Computed values

Crystal	Space group	Case	Method	Remark	Result
KIrSe2	#166	-	DFT-r2SCAN	-	density 7.046 g/cm³; mean distance to the nearest neighbour 2.711 Å; mean distance from Se to its 3 nearest neighbours 2.538 Å
CsIBr2(11-20)	#166	12.8-Å-thick slab	MACE-MPA-0 (machine-learned potential)	-	surface energy 0.07 J/m2
Rb4NiO4	C2/m	(010) surface, 6.3 Å film	DFT-HSE06	doubtful: this k-mesh is coarse for a metal	ionization energy 2.08 eV
TiTaMoRu	#216	point defect Sc_Ta, 1 out of 8	DFT-r2SCAN	-	substitution energy 0.98 eV
Sn3S2Se4	#12	-	SevenNet-0+D3(BJ) (machine-learned potential)	-	lowest optical phonon at the zone centre (negative if imaginary) 37.25 cm⁻¹
CaNiCN	#129	point defect O_N, 1 out of 8	DFT-HSE06	-	substitution energy -1.95 eV
ZrSe2Br2	#2	-	PET-MAD-S 1.6+D3(BJ) (machine-learned potential)	-	shear modulus (Hill average) 13.93 GPa; Young's modulus (Hill average) 34.56 GPa; Poisson's ratio (Hill average) 0.241
SrCa2YPt	#123	-	DFT-PBEsol	-	density of states within about 0.4 eV of the Fermi level 0.783 states/eV per atom
CaFe2Si2	#139	point defect Ge_Si, 1 out of 10	DFT-HSE06	-	density of states within about 0.4 eV of the Fermi level 0.324 states/eV per atom; spin polarisation near the Fermi level 13.94 %; net spin moment of the cell 26 μB; largest spin moment on one atom 2.910 μB
ZrNb2V3Ir2	#5	-	DFT-PBEsol	-	density of states within about 0.4 eV of the Fermi level 0.844 states/eV per atom; energy of mixing from ZrNb5Ir2 and ZrV5Ir2 in the P-4m2 structure 15.19 meV/atom
Cs2ReFBr5(100)	#107	3.7-Å-thick slab	DFT-PBEsol	not the ground state	surface energy 0.11 J/m2
Ta3W3Mo2	#38	point defect Nb_Ta (next to 2 Mo, 2 Ta and 4 W), 1 out of 12	DFT-HSE06	-	substitution energy 0.04 eV
Zr4CSb2As	-	(11-20) slab, ≈7 Å thick, Sb → P substitution at the outermost Sb sites	HSE03	-	density of states within about 0.2 eV of the Fermi level 0.575 states/eV per atom
CaMg4Sn3	#123	-	HSE12s	-	density of states within about 0.4 eV of the Fermi level 0.174 states/eV per atom
BaSrPd2P2	#164	point defect As_P, 1 out of 8	DFT-r2SCAN	-	density of states within about 0.4 eV of the Fermi level 0.533 states/eV per atom
ZrPd2P2	#164	neutral point defect C_i, 30 atoms/cell	HISS	-	density of states within about 0.4 eV of the Fermi level 0.416 states/eV per atom
Rh8Sn	I4/mmm	(001) surface, 3.8 Å film	DFT-HSE06	doubtful: it includes the strain energy of another functional's geometry	surface energy 2.23 J/m2
BaBi5	#71	-	WC	-	density of states within about 0.2 eV of the Fermi level 0.622 states/eV per atom
Ti3TaPt2Al6	Imm2	neutral Ti vacancy (next to 10 Al and 2 Ti), 24-atom cell	DFT-r2SCAN	-	mean outward shift of the defect site's first shell of neighbours -0.012 Å; largest shift of a host atom 0.058 Å
Y4PtSe2S	P2/m	neutral Pt vacancy, 32-atom cell, from the pure elements	DFT-PBEsol	-	formation energy 2.25 eV
RhSi2	#12	point defect Pt_Rh, 1 out of 12	SOGGA11	doubtful: it includes the strain energy of another functional's geometry	substitution energy 0.06 eV
InSbGeTe4	#160	-	r2SCAN+rVV10	doubtful: the gap is so narrow that the bands may be inverted	mean electron effective mass 0.17 m_e
TiPd4Ni3Ge4(001)	#111	19.2-Å-thick slab	HISS	-	density of states within about 0.2 eV of the Fermi level 0.319 states/eV per atom; spin polarisation near the Fermi level -11.94 %; largest spin moment on one atom 1.192 μB
ZnPS3	#148	two-dimensional crystal, N = 4 layers	rev-vdW-DF2	-	ionization energy 6.22 eV